DFT results

Crystal; Case; Functional; Result
gas-phase ligand exchange PtH(CH3)2Cp + SiH4 → PtH2(CH3)Cp + SiH3CH3; -; ωB97X-D3(BJ); "Pt–C interatomic distance for the bond that reacts in the first reactant 2.05 Å; MBO of the reacting Pt–C bond in reactant 1 0.91; Pt partial charge in the first reactant (Hirshfeld scheme) 0.42 e; second reactant's reacting Si–H bond length 1.48 Å; MBO of the reacting Si–H bond in reactant 2 0.96; Hirshfeld partial charge on the Si atom of the second reactant 0.29 e"
product complex of the gas-phase ligand exchange Pt(MeCp)(CH3)3 + SiCl4 → Pt(MeCp)(CH3)2Cl + SiCl3CH3; singlet state; ωB97X-D3(BJ); "length of the Pt–C bond that is cleaved in the reaction 4.69 Å; Pt-C Mayer bond order (bond broken by the reaction) 0.00; length of the Si–Cl bond that is cleaved in the reaction 4.31 Å; Si-Cl Mayer bond order (bond broken by the reaction) 0.00; platinum–chlorine distance for the bond that the reaction forms 2.32 Å; Pt-Cl Mayer bond order (bond formed by the reaction) 0.75"
transition state of the gas-phase protolysis Pt(CH3)3Cp + HBr → Pt(CH3)2CpBr + CH4; reaction step 1 of 2 on the singlet potential energy surface; ωB97X-D3(BJ); "length of the Pt–C bond that is cleaved in the reaction 2.25 Å; Pt-C Mayer bond order (bond broken by the reaction) 0.57; length of the H–Br bond that is cleaved in the reaction 1.99 Å; H-Br Mayer bond order (bond broken by the reaction) 0.40; platinum–bromine distance for the bond that the reaction forms 3.47 Å; Pt-Br Mayer bond order (bond formed by the reaction) 0.12"
product complex of the gas-phase ligand exchange PtH(CH3)(cod) + BH3 → PtH2(cod) + BH2CH3; "singlet; cod: 1,5-cyclooctadiene"; ωB97X-D3(BJ); "length of the Pt–C bond that is cleaved in the reaction 3.47 Å; Pt-C Mayer bond order (bond broken by the reaction) 0.00; length of the B–H bond that is cleaved in the reaction 1.33 Å; B-H Mayer bond order (bond broken by the reaction) 0.56; platinum–hydrogen distance for the bond that the reaction forms 1.82 Å; Pt-H Mayer bond order (bond formed by the reaction) 0.36"
product complex of the gas-phase ligand exchange Pt(CH3)2(cod) + AlH(CH3)2 → PtH(CH3)(cod) + Al(CH3)3; "singlet; cod: 1,5-cyclooctadiene"; ωB97X-D3(BJ); "length of the Pt–C bond that is cleaved in the reaction 3.27 Å; Pt-C Mayer bond order (bond broken by the reaction) 0.06; length of the Al–H bond that is cleaved in the reaction 1.98 Å; Al-H Mayer bond order (bond broken by the reaction) 0.27; platinum–hydrogen distance for the bond that the reaction forms 1.61 Å; Pt-H Mayer bond order (bond formed by the reaction) 0.67"